First-principles data

Formula & System & Theory & Remark & Result \\
\hline
amorphous ternary oxide containing indium and gallium in a mole ratio of 3 to 1 & In atom (bonded to 5 O; 3.56 Å from the defect) at interstitial H (charge +1; as a hydroxyl; nearest metals In at 2.4 Å, In at 2.6 Å, In at 2.6 Å, In at 2.8 Å and In at 2.9 Å) & r²SCAN & such values missed their lab check, which had only other elements; a learned potential made the glass & ¹¹⁵In quadrupolar coupling constant C_Q -256 MHz; electric field gradient asymmetry parameter 0.53 \\
Au/Ru(0001) (single adatom, 1.5% biaxial tensile strain) & - & r2SCAN+rVV10 & not checked against measurements; the program warned about an electronic state & lowest hopping diffusion barrier 0.117 eV \\
SiH$_{3}$(ads) on (Co,Si)-terminated CoSi(100) with CH$_{2}$CHCH$_{2}$(ads) already present at 3.4 nm⁻² & 1.17 nm² surface supercell & rev-vdW-DF2 & the layer rearranges into a higher form than its reference, and a lower one may exist & shortest Si-Co distance (adsorbate Si, surface Co) 2.29 Å; minimum Si-Si bond length between adsorbate and surface 2.49 Å; shortest H-Co distance (adsorbate H, surface Co) 1.60 Å; longest Si-H bond length in the adsorbate 1.73 Å \\
hydrogen interstitial (H_i) in amorphous In-Mg oxide with In:Mg = 5:1 & mean across sites & HSE06 & a learned potential made the glass; not checked against measurements; the RPA puts such levels lower in energy & +1/-1 charge-state transition level measured downward from the CBM (non-hydride configurations excluded at -1) -1.30 eV \\